Formula  Symmetry  System  Theory  Remark  Mean Fermi velocity [10⁵ m/s]
L12 Ni₃Fe  Pm-3m, No. 221  +1% uniaxial strain along [001]  WC  doubtful  3.163